Relaxed structures from a DFT study of these cases:
- Ti on Ga's site with added H near the interface of amorphous Al2O3 on β-Ga2O3(-201)
- Ti on Ga's site near the interface of amorphous Al2O3 on β-Ga2O3(-201)

They can include metastable forms and reference structures, such as a clean host or a free molecule. Learned potentials proposed many of the starting structures, and made any amorphous part.

A periodic cell (Al48Ga59HO162Ti, net moment 2 μB), relaxed in r2SCAN:
271
Lattice="10.5862 0 0 0.3246 10.5813 0 0 0 25.3893" pbc="T T T"
Al 0.482 9.919 0.02
Ga 5.992 8.678 0.124
Ga 3.698 6.65 0.215
Ga 9.891 2.239 0.347
Ga 7.837 0.144 0.414
Ga 1.706 4.221 0.451
O 3.397 4.849 0.792
O 5.471 6.935 0.757
O 0.428 5.514 1.045
O 7.629 9.07 1.016
O 0.997 2.652 1.064
O 8.419 6.135 1.126
O 4.782 9.954 1.082
O 9.604 0.46 1.158
O 6.669 1.438 1.243
O 3.894 1.906 1.227
O 6.211 4.021 1.152
O 2.622 7.695 1.255
O 10.507 8.488 1.28
O 1.863 10.423 1.291
O 8.799 3.381 1.361
Ga 6.464 5.876 2.013
Ga 4.353 3.758 2.078
Ga 2.091 1.593 2.224
Ga 1.056 7.183 2.229
Ga 8.708 8.014 2.172
Ga 3.226 9.27 2.156
Ga 5.076 0.788 2.42
Ga 7.278 2.893 2.481
Ga 9.387 4.945 2.453
Ga 10.855 10.107 2.618
O 2.766 3.212 3.135
O 4.946 5.307 3.112
O 7.133 7.353 3.13
O 9.908 6.711 3.235
O 3.326 0.376 3.284
O 5.514 2.518 3.322
O 7.677 4.635 3.336
O 2.085 6.027 3.405
O 4.301 8.18 3.395
O 1.504 8.826 3.387
O 9.273 9.439 3.435
O 0.64 1.071 3.47
O 10.529 3.919 3.533
O 6.471 10.244 3.488
O 8.342 1.755 3.576
Ga 3.794 6.491 3.954
Ga 6 8.524 4.007
Ga 7.807 0.092 4.147
Ga 10.022 2.26 4.142
Ga 1.665 4.357 4.058
Ga 3.195 0.518 5.146
Ga 9.756 6.882 5.113
Ga 5.381 2.644 5.185
Ga 7.564 4.768 5.191
Ga 1.382 8.953 5.232
O 4.898 0.953 5.706
O 7.079 3.08 5.738
O 9.27 5.205 5.711
O 0.851 7.278 5.73
O 3.067 9.429 5.744
O 2.06 1.715 5.949
O 4.222 3.84 5.92
O 1.49 4.486 5.922
O 6.408 5.961 5.925
O 3.664 6.607 5.859
O 8.607 8.056 5.931
O 5.862 8.709 5.889
O 7.689 0.259 5.986
O 9.872 2.389 5.987
O 10.794 10.165 5.969
Ga 4.854 5.378 6.922
Ga 1.898 6.232 6.945
Ga 7.054 7.486 6.941
Ga 4.098 8.348 6.933
Ga 0.503 1.135 6.971
Ga 8.107 2.024 7.002
Ga 2.679 3.249 6.955
Ga 10.29 4.143 6.975
Ga 9.231 9.587 6.971
Ga 6.254 10.478 6.963
O 9.317 0.773 7.997
O 6.549 1.438 8.003
O 0.917 2.898 7.986
O 8.734 3.566 8.011
O 3.107 5.014 7.968
O 0.351 5.656 8.003
O 5.28 7.116 7.961
O 2.529 7.774 7.965
O 7.457 9.226 7.982
O 4.716 9.885 7.981
O 1.536 0.074 8.218
O 3.718 2.194 8.203
O 5.881 4.327 8.214
O 8.076 6.425 8.211
O 10.256 8.527 8.221
Ga 1.372 8.968 8.745
Ga 3.24 0.507 8.751
Ga 5.404 2.642 8.775
Ga 7.574 4.757 8.788
Ga 9.773 6.844 8.78
Ga 9.185 0.908 9.845
Ga 0.775 3.039 9.837
Ga 2.967 5.131 9.824
Ga 5.175 7.25 9.816
Ga 7.336 9.364 9.837
O 0.288 1.361 10.428
O 2.474 3.459 10.415
O 6.854 7.689 10.437
O 9.02 9.814 10.432
O 4.636 5.606 10.461
O 3.109 0.643 10.623
O 8.025 2.107 10.63
O 5.282 2.775 10.65
O 10.194 4.22 10.636
O 4.045 8.447 10.631
O 1.235 9.104 10.622
O 6.187 10.575 10.62
O 7.454 4.892 10.667
O 1.793 6.277 10.659
O 9.647 6.989 10.659
Ga 1.345 0.289 11.625
Ga 6.475 1.529 11.636
Ga 3.52 2.398 11.643
Ga 8.646 3.644 11.644
Ga 4.643 10 11.623
Ga 5.689 4.521 11.676
Ga 0.226 5.741 11.672
Ga 7.883 6.626 11.693
Ti 2.441 7.863 11.662
Ga 10.055 8.733 11.654
O 4.726 1.178 12.719
O 1.979 1.806 12.661
O 6.911 3.296 12.732
O 4.127 3.94 12.673
O 6.32 6.049 12.713
O 8.515 8.165 12.69
O 2.906 9.667 12.692
O 10.708 10.264 12.653
O 9.092 5.402 12.777
O 0.614 7.497 12.798
O 7.503 0.459 12.858
O 9.68 2.581 12.852
O 1.271 4.684 12.878
O 5.661 8.924 12.867
O 3.437 6.855 13.085
Ga 9.212 0.89 13.347
Ga 0.795 2.996 13.374
Ga 7.354 9.36 13.404
Ga 2.957 5.096 13.452
Ga 5.193 7.264 13.461
Al 2.79 9.788 14.444
Al 4.649 1.235 14.512
Al 6.849 3.39 14.517
Al 9.094 5.488 14.587
Al 0.452 7.637 14.579
H 2.781 7.459 14.79
O 6.273 1.775 15.011
O 4.429 10.181 14.987
O 8.5 3.879 15.096
O 10.722 5.985 15.145
O 2.173 8.174 15.076
O 1.264 0.218 15.18
O 9.071 0.982 15.193
O 0.71 2.913 15.211
O 5.617 4.536 15.203
O 3.491 2.333 15.349
O 2.842 5.098 15.278
O 7.959 6.677 15.304
O 5.277 7.388 15.332
O 7.247 9.49 15.26
O 9.973 8.76 15.434
Al 6.38 6.07 15.913
Al 1.827 1.722 16
Al 7.295 0.681 16.106
Al 4.027 3.915 16.105
Al 9.619 2.736 16.193
Al 5.533 9.078 16.19
Al 10.482 10.363 16.209
Al 8.39 8.309 16.388
Al 1.325 5.19 16.468
O 5.645 0.153 17.067
O 0.082 1.415 17.125
O 7.96 2.238 17.078
O 10.466 4.189 17.187
O 8.72 10.199 17.231
O 6.722 8.098 17.341
O 3.952 9.095 17.33
O 6.84 5.234 17.395
O 1.414 6.838 17.393
O 2.647 4.247 17.455
O 1.042 9.534 17.494
O 2.591 1.097 17.555
Al 2.364 8.351 17.63
O 5.062 3.469 17.663
O 9.189 7.148 17.667
Al 4.096 0.216 17.922
Al 6.935 3.368 18.08
Al 1.05 0.525 18.312
Al 8.112 5.898 18.359
Al 10.682 7.334 18.628
Al 3.817 4.125 18.737
Al 7.823 0.556 18.804
Al 10.188 4.083 18.914
O 8.43 4.233 18.962
Al 6.673 8.29 19.114
O 6.63 1.902 19.18
O 2.339 8.056 19.475
O 10.666 5.736 19.553
O 4.373 0.467 19.673
O 4.22 5.572 19.661
O 7.489 6.803 19.728
O 5.008 8.357 19.742
O 7.604 9.637 19.695
O 0.477 2.871 19.844
O 9.197 0.69 19.852
O 10.368 8.556 19.878
O 1.205 0.194 19.964
O 3.496 2.953 20.014
Al 3.724 7.192 20.139
Al 5.228 2.071 20.296
Al 1.946 3.07 20.826
Al 1.271 9.133 20.836
Al 4.449 9.734 20.803
Al 10.545 1.28 20.918
Al 9.088 9.61 20.862
O 5.84 3.714 20.971
Al 0.335 5.816 21.304
Al 5.062 5.285 21.36
Al 8.005 6.491 21.402
O 1.676 4.662 21.661
O 9.256 5.231 21.825
O 4.122 6.856 21.814
O 2.944 9.418 21.755
O 0.977 7.338 21.924
O 8.687 8.029 21.902
O 10.62 10.221 21.891
O 5.415 1.469 21.981
O 1.576 1.826 21.958
O 6.433 6.234 22.086
O 5.574 9.323 22.088
O 9.507 2.202 22.22
O 8.171 10.555 22.291
Al 6.194 0.071 22.753
Al 5.63 3.124 22.781
O 4.304 4.393 22.761
Al 5.518 7.649 22.841
Al 8.908 3.726 22.899
Al 9.273 0.645 23.224
Al 2.665 4.749 23.174
O 7.214 3.701 23.491
Al 3.137 9.415 23.558
Al 1.758 1.714 23.687
Al 1.023 7.377 23.682
Al 8.661 8.28 23.665
O 6.955 7.962 23.98
O 3.087 0.534 24.087
O 2.076 3.401 24.146
O 2.224 6.146 24.172
O 9.913 7.027 24.183
O 4.3 8.169 24.177
O 1.549 8.956 24.226
O 0.254 1.013 24.338
O 5.302 2.411 24.413
O 9.787 4.149 24.383
O 9.44 9.715 24.379
O 6.237 10.494 24.5
O 8.281 1.655 24.649
Al 4.519 0.963 25.153
Al 6.851 2.881 25.165
Al 9.622 5.659 25.272

A periodic cell (Al48Ga59HO162Ti, charge +1, net moment 1 μB), relaxed in r2SCAN:
271
Lattice="10.5862 0 0 0.3246 10.5813 0 0 0 25.3893" pbc="T T T"
Al 0.461 9.934 0.023
Ga 5.972 8.68 0.124
Ga 3.68 6.657 0.212
Ga 9.879 2.255 0.343
Ga 7.828 0.143 0.415
Ga 1.69 4.234 0.44
O 3.378 4.856 0.822
O 5.448 6.942 0.787
O 7.604 9.077 1.039
O 0.983 2.673 1.088
O 0.399 5.516 1.071
O 4.765 9.95 1.101
O 9.591 0.469 1.177
O 3.881 1.911 1.236
O 6.206 4.019 1.159
O 8.389 6.134 1.159
O 6.652 1.432 1.264
O 2.612 7.69 1.28
O 10.488 8.491 1.305
O 1.849 10.429 1.309
O 8.815 3.385 1.409
Ga 6.458 5.882 2.017
Ga 4.342 3.761 2.082
Ga 2.08 1.6 2.224
Ga 1.04 7.183 2.234
Ga 8.693 8.021 2.179
Ga 3.215 9.274 2.157
Ga 5.071 0.79 2.411
Ga 7.271 2.897 2.475
Ga 9.385 4.945 2.47
Ga 10.844 10.111 2.621
O 4.942 5.306 3.132
O 2.768 3.207 3.165
O 7.124 7.356 3.157
O 3.318 0.383 3.293
O 5.506 2.524 3.331
O 9.897 6.715 3.254
O 7.67 4.637 3.355
O 2.071 6.034 3.43
O 4.285 8.19 3.42
O 1.492 8.83 3.399
O 0.632 1.073 3.488
O 9.264 9.443 3.455
O 6.452 10.256 3.512
O 8.324 1.768 3.601
O 10.522 3.933 3.573
Ga 3.785 6.496 3.947
Ga 5.988 8.532 4.005
Ga 7.796 0.099 4.141
Ga 10.012 2.264 4.134
Ga 1.662 4.357 4.062
Ga 3.193 0.525 5.143
Ga 9.755 6.889 5.119
Ga 5.379 2.651 5.183
Ga 7.564 4.773 5.197
Ga 1.382 8.959 5.232
O 4.889 0.967 5.722
O 9.264 5.219 5.733
O 0.845 7.29 5.747
O 7.069 3.093 5.76
O 3.061 9.442 5.758
O 4.229 3.844 5.942
O 1.498 4.497 5.933
O 6.413 5.963 5.946
O 3.665 6.611 5.866
O 8.603 8.06 5.935
O 5.858 8.71 5.895
O 7.685 0.264 5.986
O 2.065 1.727 5.951
O 9.873 2.398 5.987
O 10.796 10.169 5.977
Ga 4.857 5.386 6.929
Ga 1.903 6.24 6.944
Ga 7.055 7.493 6.944
Ga 4.1 8.354 6.931
Ga 0.503 1.148 6.96
Ga 8.111 2.029 6.997
Ga 2.683 3.255 6.959
Ga 10.296 4.152 6.973
Ga 9.226 9.595 6.961
Ga 6.254 10.483 6.958
O 9.319 0.782 7.991
O 6.555 1.441 8.003
O 0.923 2.913 7.984
O 8.741 3.571 8.012
O 3.112 5.029 7.982
O 0.361 5.662 8.014
O 5.278 7.124 7.973
O 2.528 7.784 7.968
O 7.455 9.232 7.979
O 4.721 9.889 7.983
O 1.543 0.096 8.2
O 3.721 2.202 8.212
O 5.88 4.339 8.233
O 8.082 6.432 8.216
O 10.249 8.532 8.204
Ga 3.245 0.51 8.745
Ga 1.362 8.994 8.707
Ga 5.412 2.645 8.767
Ga 7.583 4.761 8.78
Ga 9.779 6.853 8.774
Ga 9.193 0.919 9.838
Ga 0.784 3.054 9.833
Ga 2.994 5.127 9.832
Ga 5.195 7.258 9.826
Ga 7.345 9.374 9.832
O 0.297 1.376 10.404
O 2.486 3.465 10.409
O 6.878 7.692 10.42
O 9.027 9.824 10.412
O 4.642 5.627 10.49
O 5.87 0.001 10.607
O 3.119 0.635 10.617
O 8.035 2.119 10.618
O 5.296 2.777 10.64
O 10.212 4.237 10.633
O 4.061 8.455 10.63
O 1.218 9.131 10.569
O 7.475 4.896 10.657
O 1.834 6.289 10.699
O 9.682 6.994 10.654
Ga 1.342 0.299 11.603
Ga 6.492 1.532 11.635
Ga 3.534 2.388 11.63
Ga 8.663 3.647 11.644
Ti 2.41 7.885 11.615
Ga 10.066 8.755 11.646
Ga 4.665 10.003 11.623
Ga 5.724 4.51 11.663
Ga 0.228 5.743 11.7
Ga 7.912 6.637 11.678
O 1.99 1.808 12.638
O 4.153 3.94 12.646
O 10.714 10.287 12.625
O 4.734 1.171 12.703
O 6.93 3.301 12.727
O 6.342 6.049 12.68
O 8.526 8.178 12.664
O 2.877 9.623 12.672
O 7.525 0.461 12.836
O 9.704 2.581 12.831
O 9.118 5.419 12.767
O 0.658 7.539 12.799
O 5.696 8.917 12.844
O 1.3 4.669 12.863
O 3.46 6.864 13.235
Ga 9.223 0.901 13.355
Ga 0.807 2.982 13.392
Ga 7.387 9.373 13.422
Ga 2.975 5.001 13.496
Ga 5.311 7.268 13.505
H 3.04 7.267 14.064
Al 2.784 9.796 14.432
Al 4.666 1.227 14.512
Al 6.88 3.395 14.532
Al 9.126 5.501 14.596
Al 0.511 7.654 14.604
O 4.445 10.17 14.934
O 6.29 1.774 14.992
O 1.28 0.268 15.149
O 8.539 3.882 15.067
O 10.764 5.98 15.112
O 2.194 8.217 15.103
O 9.081 0.994 15.189
O 0.736 2.938 15.222
O 5.662 4.55 15.216
O 3.519 2.33 15.346
O 2.884 5.061 15.29
O 7.998 6.686 15.31
O 5.332 7.38 15.339
O 7.26 9.501 15.261
O 9.977 8.774 15.408
Al 1.846 1.737 16.026
Al 6.439 6.078 15.965
Al 7.297 0.697 16.125
Al 4.07 3.896 16.132
Al 9.628 2.747 16.217
Al 5.567 9.075 16.179
Al 10.479 10.376 16.193
Al 1.341 5.152 16.461
Al 8.453 8.307 16.45
Al 2.344 8.318 16.981
O 5.637 0.144 17.057
O 0.105 1.393 17.128
O 7.964 2.273 17.056
O 10.467 4.183 17.19
O 3.948 9.06 17.245
O 8.719 10.212 17.239
O 1.497 6.793 17.32
O 6.745 8.084 17.344
O 2.64 4.168 17.44
O 6.939 5.243 17.418
O 1.048 9.476 17.43
O 2.604 1.048 17.547
O 5.09 3.516 17.674
O 9.31 7.188 17.703
Al 4.091 0.154 17.926
Al 6.977 3.4 18.111
Al 1.075 0.441 18.295
Al 8.226 5.931 18.386
Al 3.804 4.109 18.741
Al 0.328 7.41 18.699
Al 7.792 0.527 18.839
Al 10.22 4.087 18.93
O 8.469 4.238 19
Al 6.624 8.26 19.127
O 6.624 1.902 19.168
O 10.705 5.736 19.554
O 2.101 7.897 19.599
O 4.368 0.438 19.669
O 4.171 5.56 19.66
O 7.486 6.799 19.73
O 4.916 8.337 19.707
O 7.545 9.623 19.711
O 9.153 0.68 19.887
O 0.475 2.855 19.854
O 10.299 8.578 19.919
O 1.173 0.158 19.957
O 3.486 2.926 20.008
Al 3.603 7.172 20.119
Al 5.215 2.059 20.287
Al 1.941 3.056 20.831
Al 4.412 9.708 20.801
Al 10.533 1.263 20.912
Al 1.229 9.093 20.854
Al 9.058 9.594 20.877
O 5.815 3.714 20.963
Al 5.03 5.293 21.342
Al 0.328 5.811 21.308
Al 7.988 6.488 21.408
O 1.664 4.649 21.671
O 9.244 5.23 21.838
O 4.087 6.856 21.801
O 2.913 9.411 21.766
O 8.647 8.026 21.93
O 10.601 10.228 21.922
O 5.397 1.468 21.979
O 1.571 1.808 21.959
O 0.911 7.32 21.992
O 6.406 6.232 22.08
O 5.546 9.308 22.084
O 9.498 2.202 22.235
O 8.144 10.547 22.314
Al 6.161 0.061 22.75
Al 5.609 3.129 22.765
O 4.29 4.399 22.763
Al 5.483 7.635 22.831
Al 8.893 3.727 22.899
Al 9.258 0.642 23.218
Al 2.65 4.75 23.174
O 7.194 3.699 23.49
Al 3.102 9.401 23.559
Al 1.739 1.71 23.684
Al 0.98 7.364 23.73
Al 8.626 8.282 23.682
O 6.917 7.955 23.996
O 3.057 0.522 24.101
O 2.063 3.397 24.154
O 2.192 6.125 24.213
O 9.868 7.032 24.236
O 4.266 8.149 24.19
O 1.523 8.946 24.259
O 0.236 1.02 24.36
O 5.273 2.414 24.41
O 9.757 4.136 24.411
O 9.409 9.722 24.404
O 6.203 10.492 24.505
O 8.259 1.668 24.676
Al 4.49 0.967 25.144
Al 6.822 2.879 25.146
Al 9.584 5.651 25.295

A periodic cell (Al48Ga59HO162Ti, charge +1, net moment 1 μB), relaxed in r2SCAN:
271
Lattice="10.5862 0 0 0.3246 10.5813 0 0 0 25.3893" pbc="T T T"
Al 0.457 9.943 0.023
Ga 5.969 8.688 0.123
Ga 3.677 6.666 0.21
Ga 9.878 2.265 0.341
Ga 7.825 0.151 0.415
Ga 1.688 4.244 0.437
O 3.374 4.866 0.83
O 5.444 6.952 0.793
O 7.598 9.087 1.045
O 0.98 2.685 1.096
O 0.392 5.523 1.078
O 4.761 9.96 1.107
O 9.588 0.477 1.181
O 3.879 1.921 1.242
O 6.209 4.028 1.163
O 8.385 6.141 1.165
O 6.652 1.439 1.271
O 2.611 7.696 1.288
O 10.485 8.498 1.31
O 1.846 10.439 1.315
O 8.821 3.391 1.42
Ga 6.46 5.891 2.015
Ga 4.341 3.77 2.084
Ga 2.078 1.612 2.229
Ga 1.037 7.191 2.235
Ga 8.691 8.031 2.178
Ga 3.212 9.285 2.157
Ga 5.071 0.8 2.411
Ga 7.275 2.906 2.478
Ga 9.389 4.95 2.472
Ga 10.842 10.123 2.622
O 4.944 5.316 3.132
O 2.767 3.217 3.178
O 7.125 7.365 3.161
O 3.318 0.395 3.299
O 5.511 2.534 3.333
O 9.895 6.722 3.259
O 7.679 4.643 3.367
O 2.065 6.045 3.44
O 4.281 8.203 3.424
O 1.489 8.841 3.402
O 0.631 1.082 3.497
O 9.264 9.45 3.463
O 6.451 10.268 3.518
O 8.325 1.78 3.613
O 10.518 3.946 3.593
Ga 3.784 6.506 3.937
Ga 5.987 8.543 4
Ga 7.796 0.109 4.143
Ga 10.012 2.273 4.148
Ga 1.66 4.368 4.07
Ga 3.195 0.538 5.148
Ga 9.753 6.905 5.117
Ga 5.391 2.658 5.182
Ga 7.583 4.78 5.208
Ga 1.379 8.979 5.231
O 4.892 0.979 5.729
O 7.077 3.104 5.772
O 9.276 5.241 5.769
O 0.839 7.31 5.752
O 3.058 9.457 5.765
O 4.23 3.852 5.924
O 6.415 5.972 5.931
O 3.662 6.619 5.861
O 8.604 8.069 5.945
O 5.855 8.723 5.893
O 7.687 0.276 5.989
O 2.065 1.738 5.964
O 9.879 2.416 6.004
O 1.491 4.52 5.952
O 10.798 10.188 5.985
Ga 4.87 5.386 6.91
Ga 1.919 6.259 6.916
Ga 7.042 7.508 6.933
Ga 4.099 8.369 6.933
Ga 0.503 1.163 6.975
Ga 8.12 2.047 7.009
Ga 2.696 3.259 6.957
Ga 10.307 4.172 7.007
Ga 9.222 9.617 6.959
Ga 6.256 10.495 6.963
O 9.325 0.799 8.001
O 6.57 1.444 8.011
O 0.929 2.941 8.01
O 8.748 3.593 8.031
O 3.132 5.019 7.961
O 5.271 7.128 7.96
O 2.52 7.791 7.968
O 7.453 9.239 7.982
O 4.72 9.902 7.983
O 0.386 5.729 8.079
O 1.547 0.109 8.217
O 3.737 2.211 8.216
O 5.881 4.331 8.228
O 8.046 6.432 8.206
O 10.244 8.563 8.208
Ga 1.363 9.011 8.714
Ga 3.253 0.523 8.765
Ga 5.432 2.635 8.79
Ga 7.572 4.763 8.81
Ga 9.708 6.904 8.761
H 1.305 6.28 9.627
Ga 3.153 4.984 9.8
Ga 5.198 7.273 9.815
Ga 7.347 9.383 9.841
Ga 9.199 0.915 9.853
Ga 0.787 3.05 9.869
O 0.31 1.359 10.412
O 2.51 3.417 10.42
O 6.883 7.693 10.411
O 9.041 9.813 10.407
O 4.706 5.613 10.467
O 1.808 6.202 10.465
O 5.875 0.014 10.605
O 3.124 0.638 10.629
O 8.041 2.116 10.626
O 9.693 6.984 10.646
O 4.064 8.473 10.601
O 1.242 9.062 10.59
O 5.307 2.782 10.657
O 10.218 4.238 10.663
O 7.483 4.898 10.681
Ga 1.362 0.308 11.634
Ga 10.066 8.736 11.649
Ga 4.675 10.004 11.632
Ga 6.501 1.528 11.656
Ga 3.554 2.386 11.686
Ga 8.662 3.634 11.664
Ga 5.728 4.518 11.73
Ga 7.871 6.639 11.711
Ti 2.479 7.906 11.669
Ga 10.749 5.743 11.79
O 10.726 10.265 12.618
O 4.752 1.17 12.72
O 1.994 1.817 12.653
O 6.942 3.29 12.746
O 4.143 3.95 12.664
O 6.329 6.065 12.714
O 8.527 8.171 12.657
O 2.906 9.651 12.67
O 7.542 0.437 12.832
O 9.726 2.569 12.836
O 1.332 4.68 12.823
O 9.093 5.409 12.798
O 0.652 7.472 12.771
O 5.694 8.901 12.831
O 3.481 6.805 12.917
Ga 9.239 0.886 13.361
Ga 0.827 3.008 13.406
Ga 7.375 9.351 13.429
Ga 2.991 5.116 13.491
Ga 5.177 7.267 13.483
Al 2.789 9.751 14.446
Al 4.672 1.208 14.534
Al 6.887 3.379 14.555
Al 9.123 5.493 14.633
Al 0.551 7.633 14.604
O 4.452 10.149 14.935
O 6.3 1.755 14.998
O 1.29 0.265 15.138
O 8.545 3.867 15.083
O 0.186 5.96 15.108
O 2.159 8.239 15.138
O 9.088 0.979 15.189
O 0.746 2.94 15.229
O 5.665 4.533 15.214
O 2.888 5.055 15.285
O 7.999 6.682 15.32
O 5.317 7.371 15.319
O 7.259 9.489 15.261
O 3.526 2.313 15.354
O 9.981 8.754 15.391
Al 6.425 6.078 15.947
Al 1.853 1.725 16.022
Al 7.302 0.674 16.126
Al 4.067 3.891 16.12
Al 9.637 2.733 16.23
Al 5.554 9.056 16.174
Al 10.493 10.354 16.183
Al 8.455 8.297 16.441
Al 1.351 5.146 16.461
Al 2.335 8.309 16.961
O 5.636 0.131 17.058
O 0.109 1.381 17.125
O 7.967 2.254 17.068
O 10.467 4.177 17.194
O 8.721 10.195 17.237
O 1.495 6.782 17.333
O 6.736 8.072 17.338
O 3.942 9.05 17.251
O 2.641 4.16 17.436
O 6.933 5.239 17.403
O 1.038 9.464 17.442
O 2.603 1.036 17.549
O 5.09 3.511 17.672
O 9.306 7.185 17.704
Al 4.089 0.14 17.926
Al 6.972 3.397 18.106
Al 1.074 0.43 18.293
Al 8.212 5.933 18.377
Al 3.804 4.107 18.735
Al 0.325 7.413 18.697
Al 7.788 0.53 18.83
Al 10.212 4.093 18.931
O 8.46 4.241 18.997
Al 6.617 8.261 19.12
O 6.617 1.903 19.172
O 10.698 5.739 19.558
O 2.093 7.896 19.617
O 4.363 0.437 19.672
O 4.168 5.558 19.661
O 7.476 6.798 19.727
O 4.913 8.336 19.712
O 7.538 9.623 19.707
O 9.143 0.681 19.891
O 0.465 2.86 19.859
O 10.293 8.579 19.922
O 1.165 0.162 19.959
O 3.482 2.929 20.008
Al 3.599 7.17 20.117
Al 5.208 2.058 20.287
Al 1.936 3.06 20.828
Al 4.405 9.706 20.802
Al 10.526 1.266 20.907
Al 1.224 9.094 20.854
Al 9.051 9.596 20.871
O 5.81 3.715 20.968
Al 5.026 5.294 21.341
Al 0.323 5.816 21.309
Al 7.982 6.49 21.402
O 1.66 4.653 21.673
O 9.238 5.234 21.842
O 4.081 6.856 21.803
O 2.906 9.417 21.771
O 8.64 8.028 21.928
O 10.594 10.233 21.925
O 5.391 1.47 21.984
O 1.567 1.814 21.96
O 0.902 7.322 22.001
O 6.402 6.235 22.082
O 5.536 9.311 22.091
O 9.492 2.206 22.239
O 8.138 10.545 22.321
Al 6.154 0.064 22.75
Al 5.604 3.133 22.765
O 4.286 4.405 22.768
Al 5.478 7.636 22.83
Al 8.888 3.732 22.899
Al 9.255 0.644 23.214
Al 2.646 4.756 23.172
O 7.189 3.704 23.493
Al 3.097 9.406 23.56
Al 1.735 1.716 23.682
Al 0.973 7.369 23.735
Al 8.62 8.291 23.676
O 6.912 7.961 23.998
O 3.051 0.527 24.107
O 2.059 3.403 24.156
O 2.184 6.126 24.222
O 9.861 7.04 24.243
O 4.26 8.151 24.194
O 1.52 8.95 24.267
O 0.233 1.028 24.364
O 5.267 2.421 24.415
O 9.751 4.14 24.417
O 9.405 9.729 24.409
O 6.197 10.499 24.509
O 8.255 1.676 24.682
Al 4.484 0.975 25.145
Al 6.817 2.885 25.145
Al 9.577 5.657 25.297
